First-principles data

CCSD(T)//ωB97X-D3(BJ) run on gas-phase dissociative electron attachment e⁻ + Nb(NtBu) → Nb⁻ + NtBu (remark: not checked against measurements; some of this molecule's thresholds have a large triples correction; an atom's spin-orbit lowering may be too small) finished: thermodynamic threshold (T = 0 K) = 4.68 eV
HSE06 on r²SCAN geometries run on a-InGaZnO4 (cooling rate 3 K/ps), O atom (bonded to 3 In; 3.09 Å from the defect) at an O vacancy holding one H (charge +1; as H on metal; the missing O was bonded to 1 In and 2 Ga; nearest metals Ga at 1.5 Å, Ga at 2.0 Å, In at 2.5 Å, In at 3.2 Å and Ga at 3.6 Å) (remark: such values missed their lab check; a learned potential made the glass; includes a lasting rearrangement of the glass) finished: nuclear quadrupole coupling constant C_Q of ¹⁷O = 4.48 MHz
hybrid DFT (HSE06) run on θ-Al2O3 [C2/m], F on O's site, charge 0, spin 1/2, on the O site with 3 Al at a mean 1.79 Å, about Cs symmetry, nucleus: F with 3 Al at 1.81 to 1.98 Å, part of the defect, 1.97 Å from the atom with the most spin (remark: this charge is never the stable one; in a test radical the isotropic part was over 25% off the all-electron value) finished: smallest-magnitude principal value of the ¹⁹F hyperfine tensor = 1612 MHz, ¹⁹F principal hyperfine coupling constant (intermediate in magnitude) = 1615 MHz, largest-magnitude principal value of the ¹⁹F hyperfine tensor = 1955 MHz, core-polarization contribution to the isotropic ¹⁹F hyperfine constant = -44.1 MHz
rev-vdW-DF2 run on c-[CCCHCHCCHCHCH]* → CCHCHCHCCHCHC* on Rh(111) (remark: this method missed its lab check) finished: activation energy from the adsorbed reactant = 0.98 eV
scalar-relativistic MP2 run on an isolated pair of neutral Na and Mn atoms, lowest electronic state found, relative to the separate atoms (remark: not checked against measurements) finished: interaction potential at an internuclear distance of 0.45 Å = 776.4 eV, interaction potential at an internuclear distance of 0.5 Å = 561.8 eV, interaction potential at an internuclear distance of 0.6 Å = 318.5 eV, interaction potential at an internuclear distance of 0.7 Å = 197.7 eV, interaction potential at an internuclear distance of 0.8 Å = 129.5 eV, interaction potential at an internuclear distance of 0.9 Å = 85.40 eV
HISS run on β-Ga2O3 [C2/m], Cr on Ga's site, on the Ga site with 6 O neighbours at a mean 2.00 Å, net spin 1 μB at charge +2 and 2 μB at charge +1, in a metastable form at charge +2 (remark: may be a broken-symmetry spin state; this method missed its lab check) finished: transition level ε(2+/+) measured from the VBM = 0.52 eV, transition level ε(2+/+) measured down from the CBM = 4.87 eV
DFT (r2SCAN) run on cubic Si [Fd-3m], cleavage along a (111) plane doped with Te at Si sites, 1 Te per 4 primitive in-plane unit cells (planar density 1.95 × 10¹⁴ cm⁻²), electrically neutral cell, fracture plane between layers initially 2.36 Å apart finished: traction at a rigid opening displacement of 0.25 Å = 14.1 GPa, traction at a rigid opening displacement of 0.45 Å = 16.9 GPa, traction at a rigid opening displacement of 0.65 Å = 16.1 GPa, traction at a rigid opening displacement of 0.9 Å = 14.1 GPa, traction at a rigid opening displacement of 1.4 Å = 9.00 GPa, traction at a rigid opening displacement of 2.2 Å = 2.10 GPa
B2GP-PLYP-D3(BJ)//ωB97X-D3(BJ) run on the gas-phase dissociative ionization e⁻ + ZnH(SH) → Zn(SH) + H⁺ + 2 e⁻ (remark: not checked against measurements) finished: thermodynamic threshold (T = 0 K) = 16.81 eV
B3LYP-D4/C-PCM run on aqueous cleavage of the Y-O bond of Y(OH)2(H2O)-OSi(OH)3 (a cluster model of a silicate of Y) by water, hydrolysis in pure water, 3 additional explicit water molecules (remark: this method missed its lab check; the metal has fewer neighbors than in many solids, so may react far more easily than its film; the metal may hold too few waters; ωB97M-V's barriers on metals are below measured ones; forms with a further bridge, which can be much lower, were left out) finished: Gibbs free energy increase at 25 °C between the two points that define the ωB97M-V barrier = 39.4 kJ/mol
scalar-relativistic r²SCAN run on isolated system of one neutral chromium atom and one neutral palladium atom, minimum-energy electronic state among those found finished: ΔE from the lowest to the next-lowest electronic configuration found at R = 2.2 Å = 0.26 eV
ωB97M-V//ωB97X-D3(BJ) run on electron-impact dissociative attachment of AsFCl gas forming AsCl and F⁻ (remark: not checked against measurements) finished: thermodynamic threshold (T = 0 K) = 1.05 eV
scalar-relativistic CCSD(T) run on isolated system of one neutral chromium atom and one neutral platinum atom, lowest state found, E(AB) − E(A) − E(B) (remark: not checked against measurements) finished: interaction potential at an internuclear distance of 0.35 Å = 6883.8 eV, interaction potential at an internuclear distance of 0.4 Å = 4678.8 eV, interaction potential at an internuclear distance of 0.45 Å = 3277.0 eV, interaction potential at an internuclear distance of 0.5 Å = 2361.9 eV, interaction potential at an internuclear distance of 0.6 Å = 1292.4 eV, interaction potential at an internuclear distance of 0.7 Å = 716.0 eV